{"formula": "PbSnO2", "sg": "P4mm", "xc": "r2SCAN meta-GGA", "calculated bandgap [eV]": 1.06}
{"formula": "ScV2MoC3H", "sg": "C2/m", "case": "(10-2) surface", "xc": "r2SCAN meta-GGA", "E_vac − EF [eV]": 3.60}
{"formula": "Cs2AgSbTe4", "sg": "Fddd", "xc": "HSE06 hybrid DFT", "calculated bandgap [eV]": 0.44}
{"formula": "MgBe3Te4", "sg": "I-42m", "xc": "r2SCAN+rVV10", "volume [Å3/atom]": 25.0}
{"formula": "NbRe2B", "sg": "Cmcm", "xc": "r2SCAN meta-GGA", "shear modulus [GPa]": 184, "modulus of elasticity [GPa]": 464}
{"formula": "Rh4Si5Se3", "sg": "P1", "xc": "r2SCAN+rVV10", "volume [Å3/atom]": 16.6}
{"formula": "Ba3MgTe2S3", "sg": "P63/m", "xc": "r2SCAN+rVV10", "volume [Å3/atom]": 30.1}
{"formula": "Li2TiO3", "sg": "C2/c", "xc": "HSE06 hybrid DFT", "heat of formation [eV atom⁻¹]": -2.75, "lab value": "Li2TiO3 (A): formation enthalpy = -1670.7 kJ/mol, or -2.8859 eV/atom (298 K)"}
{"formula": "SnGeTe2", "sg": "Pmc21", "xc": "HSE06 with spin-orbit coupling", "ΔEg (smallest vertical gap minus band gap, HSE06 with SOC) [eV]": 0.27, "decrease in the HSE06 bandgap on including SOC [eV]": 0.11}
{"formula": "HfNb5Mo6", "sg": "P4/mmm", "xc": "r2SCAN meta-GGA", "r2SCAN square-wire resistivity ρ (w = 8 nm, T = 300 K) [uOhm cm]": 24.2}
{"formula": "SrCu9Au4", "sg": "I4/mcm", "xc": "r2SCAN meta-GGA", "incompressibility [GPa]": 122}
{"formula": "corundum-type Rh2O3", "xc": "HSEsol", "heat of formation [eV atom⁻¹]": -0.95, "lab value": "Rh2O3 (phase not stated): formation enthalpy = -383 kJ/mol (298 K)"}
{"formula": "NbFeSb half-Heusler", "xc": "r2SCAN meta-GGA", "largest principal value of the r2SCAN BTE lattice thermal conductivity tensor at 300 K [W/m-K]": 30.50}
{"formula": "MgMn3N", "sg": "Pm-3m", "case": "double counting: fixed, bands: r2scan, kelvin: 600", "xc": "r2SCAN+DMFT at 600 K with a fixed double counting", "relative change in resistivity for a tenfold reduction in the assumed scattering rate [%]": 1, "S²σ (paramagnetic, DMFT, T = 600 K) [μW/(cm K²)]": 0.0, "electronic contribution to the thermal conductivity of the paramagnetic phase at 600 K (DMFT) [W/m-K]": 6.0}
{"formula": "AcCd2", "sg": "P6/mmm", "xc": "r2SCAN meta-GGA", "volume [Å3/atom]": 29.9}
{"formula": "Sr5Bi2O2", "sg": "P4/mmm", "xc": "r2SCAN+rVV10", "volume [Å3/atom]": 28.5}
{"formula": "HfMo2O8 (0001)", "sg": "P-3m1", "xc": "r2SCAN meta-GGA", "specific surface energy [J m-2]": 0.13}
{"formula": "CaMo5O8", "sg": "P21/c", "xc": "r2SCAN meta-GGA", "magnetic moment per atom [Bohr magnetons per atom]": 0.00}
{"formula": "TiNb2C3 (01-14)", "sg": "P-3m1", "xc": "r2SCAN meta-GGA", "E_vac − EF [eV]": 3.74}
{"formula": "ordered Mg0.875Zn0.125O", "sg": "P4/mmm", "case": "temperature: 300", "xc": "r2SCAN meta-GGA", "lattice thermal conductivity along [001] at 300 K obtained by solving the BTE with r2SCAN force constants [W/m-K]": 19.15}
{"formula": "ordered Mg0.25Hg0.75As4", "sg": "P-1", "xc": "r2SCAN meta-GGA", "lattice thermal conductivity κa at 300 K from r2SCAN BTE calculations [W/m-K]": 0.47, "κL along b at 300 K (r2SCAN, phonon BTE) [W/m-K]": 0.62, "lattice thermal conductivity along [001] at 300 K obtained by solving the BTE with r2SCAN force constants [W/m-K]": 0.58, "thermal-conductivity-weighted median phonon mean free path at 300 K from r2SCAN BTE calculations [nm]": 8.4, "direction-averaged phonon thermal conductivity of the isotopically pure crystal at 300 K from the Boltzmann transport equation with r2SCAN [W/m-K]": 0.56, "four-phonon scattering fraction for heat-carrying modes at 300 K from the Boltzmann transport equation with r2SCAN [%]": 26.0}
{"formula": "Sc3Pt3SiSbTe", "sg": "P3m1", "xc": "a learned potential, on a structure that the potential relaxed and DFT didn't", "MLIP-relaxed volume (no DFT relaxation) [Å3/atom]": 20.22, "E_f (MLIP energy and geometry, not DFT-relaxed) [eV atom⁻¹]": -1.103, "ML-potential decomposition energy (negative if stable, structure relaxed by the potential and not by DFT) [meV atom⁻¹]": 156}
{"formula": "TlAgTi2V2O10", "sg": "Pna21", "xc": "r2SCAN+U", "density ρ [g/cc]": 4.66, "energy relative to the most stable decomposition products [meV atom⁻¹]": 39}
{"formula": "DyYO2S", "sg": "P3m1", "case": "temperature: 300", "xc": "Boltzmann equation in r2SCAN", "isotropic average of the lattice thermal conductivity tensor at 300 K (Boltzmann transport, r2SCAN meta-GGA) [W/m-K]": 14.20, "κ_lat along the lowest-conductivity axis (T = 300 K, r²SCAN) [W/m-K]": 10.4, "highest-to-lowest directional ratio of lattice thermal conductivity κl at 300 K obtained by solving the BTE with r2SCAN force constants": 1.54, "average frequency-normalised phonon linewidth at 300 K (Boltzmann transport, r2SCAN) [%]": 1.10, "relative coherence contribution to the lattice thermal conductivity at 300 K (BTE, r2SCAN) [%]": 1.00}